Calculated properties

When tetragonal ScGa$_{2}$Al$_{2}$ (I4/mmm, no. 139) is calculated with DFT (PBEsol), the lowest optical phonon frequency at Γ (imaginary shown as negative) is 87.52 cm-1.